Simulation summary

Compound  Space group  Case  Theory  Remark  Result
Pt3TaTeSe7  No. 6  -  HSE06+D3(BJ)  -  volume per atom 21 Å^3/atom
MgCd4S4Te  I-4m2  -  MACE-MPA-0 (machine-learned potential)  -  B_0 48 GPa
CsCuAs  C2/m  -1% biaxial strain in the (100) plane  HSE06  -  calculated bandgap energy 0.0 eV
BeO  No. 136  -2% uniaxial strain along [100]  GLLB-SC  -  conduction-band effective mass 0.60 m₀
BiInSb2Te6  No. 5  C2 order with 58% unlike pairs  PBEsol  -  formation energy -0.1 eV per atom
SrSbVO5  No. 2  -3% biaxial strain in the (100) plane  LDA  -  calculated bandgap energy 2.3 eV
Zr3W3C5  No. 8  -1% biaxial strain in the (001) plane  rev-vdW-DF2  -  near-Fermi-level density of states (DOS, window half-width ≈ 0.4 eV) 0.368 states/eV per atom; E_strain 3.616 meV atom⁻¹; half-trace of the in-plane stress tensor (compression negative) -4.593 GPa
Co3Ni3Ge2Si4  Pm  -  MACE-MPA-0 (machine-learned potential)  without LO-TO splitting  highest Γ-point phonon frequency 332 1/cm
MoRu  P-3m1  -  HSEsol  -  volume per atom 14 Å^3/atom
BaAuSn  No. 187  -  PBEsol  without LO-TO splitting  highest Γ-point phonon frequency 135 1/cm
Ga2Al3AsSb4  No. 8  -2% uniaxial strain along [010]  sX-LDA  -  calculated bandgap energy 0.8 eV
Fe3NiN4  P-43m  -  PET-OMat-S (machine-learned potential)  -  volume per atom 10 Å^3/atom